First-principles data

formula & functional & C–H distance in the transition state, breaking bond [angstrom] & ν_imag of the transition state (magnitude, slab frozen) [cm-1] & Bader charge on the adsorbate in the transition state (net) [e] & ZPVE correction to the forward barrier height [eV] \\
\hline
loss of one H atom from adsorbed CH₃CHCH₂ to the Ru(101̄1) surface, leaving CH₃CHCH* and H* & rev-vdW-DF2 & 1.53 & 896 & -0.43 & -0.14 \\